Simulation summary

With MACE-MPA-0 (machine-learned potential), we obtain for CuPt3Y2 [R-3m, #166] an energy of formation of -0.97 eV per atom.

Calculations on OSc2 [P6_3mc, #186] with RPA@r2SCAN yield an energy of formation of -2.03 eV per atom.

Calculations on Cd3Se2Sn2Te3 [R3m, #160] with MACE-MPA-0 (machine-learned potential) yield an energy of formation of -0.37 eV per atom.

With hybrid DFT (HSE06), we obtain for AlTa2 [I4/mmm, #139] an energy of formation of -0.17 eV per atom. Experiment gives AlTa2 (P42/mnm) a formation enthalpy of -34.2 kJ/mol (298 K, Knudsen effusion mass spectrometry).

With DFT-LDA, we obtain for C5NbRuW3 [P3m1, #156] (remark: doubtful: it includes the strain energy of another functional's geometry) an energy of formation of -0.09 eV per atom.

With optB88-vdW, we obtain for AgRu2 [P6_3/mmc, #194] an energy of formation of 0.30 eV per atom.

With SCAN, we obtain for Cs2S2Se2Sn2Sr [C2/m, #12] (remark: doubtful: it includes the strain energy of another functional's geometry) an energy of formation of -1.25 eV per atom.

Calculations on Mg2ScSn [P4/mmm] with rVV10 yield an energy of formation of -0.34 eV per atom.